{"compound": "ordered Mg0.5Zn0.5Se", "space_group": "Pmn21", "method": "r2SCAN+rVV10 and r2SCAN", "frequency of the most intense Raman mode [cm-1]": 81, "% of total integrated Raman intensity in the dominant peak": 26, "Raman efficiency dS/dΩ of the most intense line [×10⁻⁹ per cm per sr]": 22, "total Raman efficiency S_tot [×10⁻⁹ per cm per sr]": 85, "directionally averaged high-frequency permittivity": 5.19}
{"compound": "MgScAlO4", "space_group": "R3m", "method": "r²SCAN", "frequency of the most intense Raman mode [cm-1]": 426, "% of total integrated Raman intensity in the dominant peak": 52, "Raman efficiency dS/dΩ of the most intense line [×10⁻⁹ per cm per sr]": 36, "total Raman efficiency S_tot [×10⁻⁹ per cm per sr]": 69, "directionally averaged high-frequency permittivity": 3.41}
{"compound": "BaBeF4", "space_group": "Pnma", "method": "r²SCAN", "frequency of the most intense Raman mode [cm-1]": 574, "% of total integrated Raman intensity in the dominant peak": 23, "Raman efficiency dS/dΩ of the most intense line [×10⁻⁹ per cm per sr]": 6.4, "total Raman efficiency S_tot [×10⁻⁹ per cm per sr]": 28, "directionally averaged high-frequency permittivity": 2.21}
{"compound": "BaCu3InS4", "space_group": "Ama2", "method": "r²SCAN", "frequency of the most intense Raman mode [cm-1]": 304, "% of total integrated Raman intensity in the dominant peak": 38, "Raman efficiency dS/dΩ of the most intense line [×10⁻⁹ per cm per sr]": 3500, "total Raman efficiency S_tot [×10⁻⁹ per cm per sr]": 9200, "directionally averaged high-frequency permittivity": 7.15}